We ran MACE-MPA-0 (machine-learned potential) on orthorhombic Cu2TaNbS6 in #26 and found that its volume is 21 Å^3/atom.